formula & system & functional & remark & ¹⁷O quadrupolar coupling constant C_Q [MHz] & asymmetry η$_Q$ of the quadrupole coupling tensor \\
\hline
a-In–Ga–Zn–O with cation ratio In:Ga:Zn = 2:1:2 & O atom (of a hydroxyl; neighbours Ga at 2.04 Å (which has 5 O), Ga at 2.07 Å (5 O), Zn at 2.13 Å (5 O); H at 0.974 Å; 0.97 Å from the defect) at interstitial H (charge +1; as a hydroxyl; nearest metals Ga at 2.3 Å, Zn at 2.4 Å, Ga at 2.5 Å, Ga at 2.9 Å and In at 3.3 Å) & DFT (r2SCAN) & such values missed their lab check; a learned potential made the glass; includes a lasting rearrangement of the glass & -4.94 & 0.60 \\